monoclinic ZrO2 (No. 14), chlorine-calcium pair (Cl(O)–Ca(Zr)), charge 0, spin 1/2, on the O site with 3 Zr at a mean 2.09 Å, about C1 symmetry, nucleus: Zr with 7 O at 2.06 to 2.24 Å, 2.22 Å from the atom with the most spin
functional: PBEsol on HSE06 geometries
remark: this charge is never the stable one; the isotropic part is numerically unsure by about 3 MHz; the isotropic part lacks core polarization
isotropic hyperfine parameter a for zirconium-91: 7.53 MHz

HfZrO4 (Pc), Y on Zr's site next to a vacancy of O, polar orthorhombic phase, Hf and Zr in alternate (001) planes, charge +2, spin 1/2, on the O site with 1 Hf and 2 Zr at a mean 2.11 Å, about C1 symmetry, nucleus: Zr with 7 O at 2.02 to 2.27 Å, 3.07 Å from the atom with the most spin
functional: PBEsol on HSE06 geometries
remark: the isotropic part is numerically unsure by about 3 MHz; the isotropic part lacks core polarization
isotropic hyperfine parameter a for zirconium-91: 2.71 MHz